Calculated properties

When the reaction Al* + 3 F* + N2H4(g) → Al vacancy + AlF3(N2H4)(g) at a top Al atom (originally bonded to 6 F) on α-AlF3(01-12) at its sixfold-coordinated site (cell area 1.92 nm²) is calculated with rev-vdW-DF2//r2SCAN+rVV10 (remark: not checked against measurements), the overall energy of reaction per atom etched is 3.09 eV.

We ran ωB97M-V//r2SCAN+rVV10 on the etch reaction NiO(s) + 2 HCl(g) + NH3(g) → NiCl2(NH3)(g) + H2O(g) of solid NiO [Fm-3m] (remark: only r2SCAN+rVV10 has a lab check's verdict) and found that its overall energy of reaction per atom etched is -0.20 eV.

We ran RPBE//r2SCAN+rVV10 on the reaction Zr* + 4 F* + 2 CO(g) → Zr vacancy + ZrF4(CO)2(g) at a top Zr atom (originally bonded to 6 F; already out on the surface, 6.4 Å from its lattice site) on m-ZrO2(-111) fluorinated to 18.0 F per nm² (1.33 nm² supercell with the surface rebuilt) (remark: not checked against measurements; the surface has many rebuilt forms, and lower ones may exist; the surface is metastable, as it has a lower form) and found that its overall energy of reaction per atom etched is 0.76 eV.

We ran RPBE//r2SCAN+rVV10 on the etch reaction SrF2(s) + NH3(g) → SrF2(NH3)(g) of bulk SrF2 [Fm-3m] (remark: only r2SCAN+rVV10 has a lab check's verdict) and found that its overall energy of reaction per atom etched is 2.63 eV.

We ran ωB97M-V//r2SCAN+rVV10 on the reaction Mn* + 2 Cl* + HI(g) → Mn vacancy + MnClI(g) + HCl(g) at a top Mn atom (originally bonded to 5 Cl) on MnCl2(10-14) (1.58 nm² cell) (remark: r2SCAN+rVV10 missed its lab check on which materials etch) and found that its overall energy of reaction per atom etched is 2.95 eV.

We ran r2SCAN+rVV10 on the etch reaction LaCl3(s) + PF3(g) → LaCl3(PF3)(g) of solid LaCl3 [P63/m] and found that its overall energy of reaction per atom etched is 2.98 eV.

We ran RPBE//r2SCAN+rVV10 on the etch reaction ZnF2(s) + en(g) → ZnF2(en)(g) (en = ethylenediamine) of bulk ZnF2 [P42/mnm] (remark: only r2SCAN+rVV10 has a lab check's verdict) and found that its overall energy of reaction per atom etched is 0.21 eV.

When the reaction Sn* + 4 F* + 2 NH3(g) → Sn vacancy + SnF4(NH3)2(g) at a top Sn atom (originally bonded to 5 O and 1 F) on fluorinated rutile SnO2(110), with 9.3 F per nm² (1.29 nm² cell) is calculated with r2SCAN+rVV10 (remark: not checked against measurements; sensitive to the slab's thickness), the overall energy of reaction per atom etched is 3.38 eV.

When the reaction Mg* + 2 Cl* + PF3(g) → Mg vacancy + MgCl2(PF3)(g) at a top Mg atom (originally bonded to 5 Cl) on (10-14) MgCl2 (cell area 1.56 nm²) is calculated with HSE06-D3(BJ)//r2SCAN+rVV10 (remark: not checked against measurements), the overall energy of reaction per atom etched is 3.14 eV.

When the reaction Cr* + 3 F* + HCl(g) → Cr vacancy + CrF2Cl(g) + HF(g) at a top Cr atom (originally bonded to 5 F) on fivefold-coordinated site on CrF3(01-12) (cell area 1.27 nm²) is calculated with r2SCAN+rVV10 (remark: this method missed its lab check on which materials etch; includes a rearrangement of the surface), the overall energy of reaction per atom etched is 6.09 eV.

We ran ωB97M-V//r2SCAN+rVV10 on the reaction Ga* + 3 F* + 3 Htfac(g) → Ga vacancy + Ga(tfac)3(g) + 3 HF(g) (tfac = trifluoroacetylacetonate) at a top Ga atom (originally bonded to 3 F and 2 O) on β-Ga2O3(010) slab with a fluorinated surface holding 11.6 F per nm² (cell area 1.37 nm²) (remark: r2SCAN+rVV10 missed its lab check on which materials etch; the surface is metastable, as it has a lower form) and found that its overall energy of reaction per atom etched is 3.38 eV.

We ran HSE06-D3(BJ)//r2SCAN+rVV10 on the reaction Y* + 3 F* + 3 H2(g) → Y vacancy + YH3(g) + 3 HF(g) at a top Y atom (originally bonded to 3 O and 3 F) on fluorinated bixbyite Y2O3(111), F areal density 3.1 × 10¹⁴ cm⁻² (cell area 1.94 nm²) (remark: r2SCAN+rVV10 missed its lab check on which materials etch) and found that its overall energy of reaction per atom etched is 15.50 eV.

We ran r2SCAN+rVV10 on the reaction Ga* + 3 F* + CH3OH(g) → Ga vacancy + GaF2(OCH3)(g) + HF(g) at a top Ga atom (originally bonded to 6 F) on GaF3(01-12) at its sixfold site (2.01 nm² cell) (remark: this method missed its lab check on which materials etch) and found that its overall energy of reaction per atom etched is 4.87 eV.

We ran ωB97M-V//r2SCAN+rVV10 on the reaction Zr* + 4 F* + 3 CH3OH(g) → Zr vacancy + ZrF(OCH3)3(g) + 3 HF(g) at a top Zr atom (originally bonded to 6 F) on (-111) surface of β-ZrF4 (cell area 1.80 nm²) (remark: r2SCAN+rVV10 missed its lab check on which materials etch) and found that its overall energy of reaction per atom etched is 4.03 eV.

When the etch reaction LaF3(s) + 2 H2O(g) → LaF(OH)2(g) + 2 HF(g) of solid LaF3 [P-3c1] is calculated with RPBE//r2SCAN+rVV10 (remark: only r2SCAN+rVV10 has a lab check's verdict), the overall energy of reaction per atom etched is 3.85 eV.

We ran RPBE//r2SCAN+rVV10 on the reaction Cd* + 2 F* + 2 C2H6(g) → Cd vacancy + Cd(C2H5)2(g) + 2 HF(g) at a top Cd atom (originally bonded to 7 F) on (111) CdF2 (cell area 1.50 nm²) (remark: r2SCAN+rVV10 missed its lab check on which materials etch) and found that its overall energy of reaction per atom etched is 4.11 eV.